Formula & Symmetry & Case & Functional & Remark & Result \\
\hline
rock-salt tantalum carbide & - & under biaxial strain of -1.6% in the (001) plane & WC & - & D(E) averaged from about 0.2 eV below to about 0.2 eV above EF 0.313 states/eV per atom; mean Fermi velocity ⟨vF⟩ 9.549 10⁵ m/s \\
MoSnS4 & - & sheet & PBE & - & D(E) averaged from about 0.2 eV below to about 0.2 eV above EF 0.380 states/eV per atom \\
monoclinic Ir7Ni & C2/m & under biaxial strain of +2.4% in the (100) plane & TPSS & - & D(E) averaged from about 0.2 eV below to about 0.2 eV above EF 1.190 states/eV per atom; strain energy per atom 34.70 meV per atom; direction-averaged in-plane stress σip (positive for tension) 15.80 GPa \\
hexagonal vanadium nitride & P6_3/mmc & under biaxial strain of -2% in the (0001) plane & r2SCAN & - & D(E) averaged from about 0.2 eV below to about 0.2 eV above EF 0.386 states/eV per atom; mean Fermi velocity ⟨vF⟩ 2.939 10⁵ m/s; strain energy per atom 14.94 meV per atom; direction-averaged in-plane stress σip (positive for tension) -14.48 GPa \\
rhombohedral NiCoO2 & R-3m & (0001) biaxial strain, ε∥ = +2.25%, ε⊥ = 0 & PBEsol & doubtful & D(E) averaged from about 0.2 eV below to about 0.2 eV above EF 0.475 states/eV per atom \\
rhombohedral RuCo3Si4 & R3 & - & revPBE & - & D(E) averaged from about 0.2 eV below to about 0.2 eV above EF 0.566 states/eV per atom; spin polarization around the Fermi energy -46.72 %; largest on-site spin moment 0.277 μ_B \\
hcp silver & P6_3/mmc & - & PBE+SOC & - & D(E) averaged from about 0.2 eV below to about 0.2 eV above EF 0.283 states/eV per atom; mean Fermi velocity ⟨vF⟩ 13.41 10⁵ m/s \\
monoclinic PdTaNbSe6 & Cm & - & LDA & - & D(E) averaged from about 0.2 eV below to about 0.2 eV above EF 0.173 states/eV per atom \\
Co4HfZrSi4 & C2/m & -2% uniaxial strain along [100] & PBEsol & - & D(E) averaged from about 0.2 eV below to about 0.2 eV above EF 0.554 states/eV per atom; strain energy per atom 5.086 meV per atom; uniaxial normal stress (compression negative) -5.736 GPa \\
tetragonal LaPd2As2 & I4/mmm & - & PBEsol & - & D(E) averaged from about 0.2 eV below to about 0.2 eV above EF 0.340 states/eV per atom \\
Al2TeS & Fmmm & at 1 GPa & r2SCAN & - & D(E) averaged from about 0.2 eV below to about 0.2 eV above EF 0.106 states/eV per atom \\
tetragonal Ca2TiMoO6 & I4/m & at the lattice parameters of Sr2TiMoO6 & rSCAN & - & D(E) averaged from about 0.2 eV below to about 0.2 eV above EF 0.339 states/eV per atom; spin polarization around the Fermi energy 88.37 % \\
trigonal Au2AgIn2 & P3m1 & P = 6 GPa & LDA & - & D(E) averaged from about 0.2 eV below to about 0.2 eV above EF 0.343 states/eV per atom \\
hexagonal MoReTe4 & P-6m2 & - & r²SCAN+rVV10 & - & D(E) averaged from about 0.2 eV below to about 0.2 eV above EF 0.318 states/eV per atom; spin polarization around the Fermi energy 78.44 %; largest on-site spin moment 1.009 μ_B \\
tetragonal TiYAl2O6 & P4/mmm & - & PBEsol & - & D(E) averaged from about 0.2 eV below to about 0.2 eV above EF 0.275 states/eV per atom; spin polarization around the Fermi energy 99.88 %; largest on-site spin moment 1.014 μ_B \\
LiLaSb2 & P4/nmm & - & PBE & doubtful & D(E) averaged from about 0.2 eV below to about 0.2 eV above EF 0.237 states/eV per atom \\
trigonal ZrMoN2 & P-3m1 & ε_[1-100] = +1%, uniaxial & PBE & - & D(E) averaged from about 0.2 eV below to about 0.2 eV above EF 0.346 states/eV per atom; mean Fermi velocity ⟨vF⟩ 3.401 10⁵ m/s; strain energy per atom 1.222 meV per atom; uniaxial normal stress (compression negative) 3.652 GPa \\
rhombohedral Fe2CoNi2 & R-3m & - & PBEsol & - & D(E) averaged from about 0.2 eV below to about 0.2 eV above EF 1.222 states/eV per atom; spin polarization around the Fermi energy -48.27 %; largest on-site spin moment 2.383 μ_B \\
L21 TiCo2Sn & - & P = 3 GPa & PBEsol & doubtful & D(E) averaged from about 0.2 eV below to about 0.2 eV above EF 0.369 states/eV per atom \\
tetragonal TiNbCu3 & I4mm & +2.25% shear deformation between [110] and [001] & PBEsol & - & D(E) averaged from about 0.2 eV below to about 0.2 eV above EF 0.607 states/eV per atom; spin polarization around the Fermi energy 0.38 %; largest on-site spin moment 0.186 μ_B; strain energy per atom 1.739 meV per atom; shearing stress 1.801 GPa \\
cubic Ag2NiSn & F-43m & - & PBEsol & - & D(E) averaged from about 0.2 eV below to about 0.2 eV above EF 0.419 states/eV per atom; mean Fermi velocity ⟨vF⟩ 7.975 10⁵ m/s \\
AuSb & - & atomically thin sheet & PBEsol & - & D(E) averaged from about 0.2 eV below to about 0.2 eV above EF 0.742 states/eV per atom \\
rhombohedral In2PBi & R3m & - & PBE & - & D(E) averaged from about 0.2 eV below to about 0.2 eV above EF 0.187 states/eV per atom; mean Fermi velocity ⟨vF⟩ 3.761 10⁵ m/s \\
orthorhombic CuSbF4 & Cmmm & P = 4 GPa & PBEsol & doubtful & D(E) averaged from about 0.2 eV below to about 0.2 eV above EF 0.480 states/eV per atom \\